Calculated properties

According to r2SCAN+rVV10, K2CaI4 in Pbam has an average Bader charge of K of 0.83 e, an average Bader charge of Ca of 1.54 e and an average Bader charge of I of -0.80 e.
At the r2SCAN meta-GGA level, AmIrIn in P-62m shows a partial DOS of Am 6d states at EF per eV and Am atom of 0.31, a partial DOS of Am 5f states at EF per eV and Am atom of 1.09, a partial DOS of Ir 5d states at EF per eV and Ir atom of 0.50, a partial DOS of In 5s states at EF per eV and In atom of 0.063 and a partial DOS of In 5p states at EF per eV and In atom of 0.28.
At the r2SCAN meta-GGA level, TiVRu2 in Fm-3m shows an ε2^inter(3 eV) of 31 and an ε2^inter(5 eV) of 14.
According to r2SCAN+rVV10, CsRbSe3 in Cmc21 has a compression modulus of 17 GPa.
At the r2SCAN meta-GGA level, YMg6Ag4 in P-6m2 shows an ε1 at 633 nm of -9.3 and an ε″(633 nm) of 13.
At the r2SCAN+rVV10 level, vacancy-ordered double perovskite Cs2PtI6 shows a heat of formation of -1.0 eV per atom.
At the r2SCAN meta-GGA level, Ti4NbAu3 in P4/mmm shows an atomic volume of 17 Å³ per atom.
According to r2SCAN meta-GGA, La2MgCu2 in P4/mbm has a color coordinate L* of 77, a CIE 1976 a* coordinate of 3, a b* value of 6 and a chroma in the CIE L*a*b* colour space of 7.